Computed values

When spinel zinc indate (Fd3̄m) is calculated with PBE (remark: doubtful), the orientationally averaged effective hole mass (harmonic average) is 1.682 m₀.
When Zn₂Hg₃BeTe₆ (Cm) is calculated with r2SCAN, the orientationally averaged effective hole mass (harmonic average) is 0.133 m₀.
When ZnCd₂Te₃ (Cm) (-0.5% uniaxial strain parallel to [001]) is calculated with BLYP+D3, the orientationally averaged effective hole mass (harmonic average) is 0.159 m₀, the strain-induced change in total energy is 0.094 meV/atom and the σ_uniaxial (tensile > 0) is -0.178 GPa.
When Sn₂ZnMgO₆ (Pm) (under uniaxial strain of +1.5% in the [010] direction, other dimensions fixed) is calculated with PBEsol (remark: doubtful), the orientationally averaged effective hole mass (harmonic average) is 0.688 m₀.